We ran r2SCAN meta-GGA on KNaGe2H6 in Pm, No. 6 (remark: doubtful: the cell and its end members may not have kept one structure) and found that its excess enthalpy over a mechanical mixture of P21/m KGeH3 and P21/m NaGeH3 is 14.17 meV per atom.